At the PET-OMAD-S (machine-learned potential) level, ordered In$_{0.5}$Ga$_{0.5}$As$_{0.5}$Sb$_{0.5}$ (space group P3m1, no. 156) shows an elastic constant C$_{44}$ of 17.82 GPa, a VRH Poisson's ratio of 0.307, a Vickers hardness (empirical model) of 3.219 GPa, a longitudinal acoustic velocity (polycrystalline average) of 3.709 km/s, a speed of sound (shear waves, polycrystal) of 1.957 km/s and a Θ$_D$ (elastic) of 213.4 K.